Simulation summary

Crystal  Symmetry  System  Functional  Density of states within about 0.2 eV of the Fermi level [states/eV per atom]  Spin polarisation near the Fermi level [%]  Largest spin moment on one atom [μB]
HfVTe4  P2/m  two-dimensional (2D) nanosheet, 1 layer  DFT-LDA  0.605  53.80  1.263